Compound  System  Functional  Remark  Result
a-SiO2 with an OH site density of 4.1 sites/nm²  reaction O-H* + Hf(NEtMe)4 → O-Hf(NEtMe)3* + HNEtMe (Hf(NEtMe)4 = tetrakis(ethylmethylamido)hafnium) at a full inhibitor layer of acetic acid (bound by AcOH + OH* → C2H3O2* + H2O; 3.4 per nm²), lateral cell area 1.45 nm², under 10 Pa of gas  transition-state theory on rev-vdW-DF2//r²SCAN+rVV10  not checked against measurements; from a constrained structure, not a true saddle; one patch of a glass that a learned potential made; the slab has a lower form; with estimated vibrations  Arrhenius activation energy referenced to the adsorbed state at 250 °C 0.56 eV; log10 of the rate constant from the adsorbed state in s⁻¹ at 250 °C 7.7; log10 k_r (reverse reaction, k_r in s⁻¹) at 250 °C 6.5; log10 of the reaction probability at 250 °C -10.0
a-Al2O3 with an OH site density of 7.2 sites/nm²  reaction O-H* + Hf(NMe2)4 → O-Hf(NMe2)3* + HNMe2 (Hf(NMe2)4 = tetrakis(dimethylamido)hafnium) at a full inhibitor layer of acetylacetone (enol) (bound by Hacac + OH* → C5H7O2* + H2O; 3.6 per nm²), less one molecule per cell,, lateral cell area 1.11 nm², under 10 Pa of gas  transition-state theory on ωB97M-V//r²SCAN+rVV10  not checked against measurements; an unconfirmed saddle; one patch of a glass that a learned potential made; the slab has a lower form; with estimated vibrations  Arrhenius activation energy referenced to the adsorbed state at 250 °C 1.17 eV; log10 of the rate constant from the adsorbed state in s⁻¹ at 250 °C -3.7; log10 k_r (reverse reaction, k_r in s⁻¹) at 250 °C 9.3; log10 of the reaction probability at 250 °C -14.6
non-crystalline Si3N4 with 4.3 surface NH2 and 4.3 surface NH per square nanometer  reaction N-H* + Hf(OiPr)4 → N-Hf(OiPr)3* + iPrOH (Hf(OiPr)4 = tetraisopropoxohafnium), lateral cell area 2.33 nm², under 10 Pa of gas  transition-state theory on optB88-vdW//r²SCAN+rVV10  r2SCAN+rVV10 missed its lab check on sticking probabilities; its edge-sharing tetrahedra may be unusually reactive; one patch of a glass that a learned potential made; the slab has a lower form  Arrhenius activation energy referenced to the adsorbed state at 250 °C 0.79 eV; log10 of the rate constant from the adsorbed state in s⁻¹ at 250 °C 5.8; log10 k_r (reverse reaction, k_r in s⁻¹) at 250 °C 12.6; log10 of the reaction probability at 250 °C 0.0
pristine W(110)  reaction HfCp(NMe2)3 → C11H22HfN3* + H* (by C-H scission; HfCp(NMe2)3 = (cyclopentadienyl)tris(dimethylamido)hafnium) at a full inhibitor layer of butylamine (bound by BuNH2 → C4H10N* + ½ H2; 6.1 per nm²), lateral cell area 1.48 nm², under 10 Pa of gas  transition-state theory on optB88-vdW//r²SCAN+rVV10  not checked against measurements; from a constrained structure, not a true saddle; the inhibitors move aside, over an unknown barrier; with estimated vibrations  Arrhenius activation energy referenced to the adsorbed state at 250 °C 8.16 eV; log10 of the rate constant from the adsorbed state in s⁻¹ at 250 °C -70.4; log10 of the reaction probability at 250 °C -82.9
surface-hydroxylated (-111)-oriented monoclinic HfO2 carrying 2.3 terminally bound and 2.3 bridged OH per nm²  reaction O-H* + HfCl4 → O-HfCl3* + HCl, lateral cell area 1.31 nm², under 10 Pa of gas  transition-state theory on HSE06-D3(BJ)//r²SCAN+rVV10  r2SCAN+rVV10 missed its lab check on sticking probabilities; the saddle may be that of another motion; with estimated vibrations  Arrhenius activation energy referenced to the adsorbed state at 250 °C 0.55 eV; log10 of the rate constant from the adsorbed state in s⁻¹ at 250 °C 7.1; log10 k_r (reverse reaction, k_r in s⁻¹) at 250 °C 12.7; log10 of the reaction probability at 250 °C 0.0
clean TiN(100)  reaction [C4H9O3P]H* + Ru(EtCp)(dmpd) → [C4H9O3P]Ru(EtCp)* + Hdmpd (Ru(EtCp)(dmpd) = (2,4-dimethylpentadienyl)(ethylcyclopentadienyl)ruthenium) at a full inhibitor layer of butylphosphonic acid (bound by BuPO3H2 → PC4H10O3* + ½ H2; 5.6 per nm²), less one molecule per cell,, lateral cell area 1.78 nm², under 10 Pa of gas  transition-state theory on rev-vdW-DF2//r²SCAN+rVV10  not checked against measurements; from a constrained structure, not a true saddle; with estimated vibrations  Arrhenius activation energy referenced to the adsorbed state at 250 °C 4.54 eV; log10 of the rate constant from the adsorbed state in s⁻¹ at 250 °C -30.2; log10 of the reaction probability at 250 °C -44.3
bare Ru(0001)  reaction HfCpCl3 → C5H4Cl3Hf* + H* (by C-H scission; HfCpCl3 = trichloro(cyclopentadienyl)hafnium) at a full inhibitor layer of bis(dimethylamino)dimethylsilane (bound by SiMe2(NMe2)2 → SiC6H17N2* + ½ H2; 1.9 per nm²), 1.57 nm² cell, gas at 10 Pa  transition-state theory on optB88-vdW//r²SCAN+rVV10  not checked against measurements; the inhibitors move aside, over an unknown barrier; with estimated vibrations  Arrhenius activation energy referenced to the adsorbed state at 250 °C 1.37 eV; log10 of the rate constant from the adsorbed state in s⁻¹ at 250 °C -1.2; log10 k_r (reverse reaction, k_r in s⁻¹) at 250 °C -0.3; log10 of the reaction probability at 250 °C -12.9
pristine Cu(111)  reaction MoO2Cl2 → MoO2Cl* + Cl*, lateral cell area 0.88 nm², under 10 Pa of gas  transition-state theory on optB88-vdW//r²SCAN+rVV10  r2SCAN+rVV10 missed its lab check on sticking probabilities  Arrhenius activation energy referenced to the adsorbed state at 250 °C 0.13 eV; log10 of the rate constant from the adsorbed state in s⁻¹ at 250 °C 10.9; log10 k_r (reverse reaction, k_r in s⁻¹) at 250 °C 7.9; log10(r_fwd / s⁻¹) per site at 250 °C, reverse reaction neglected 4.2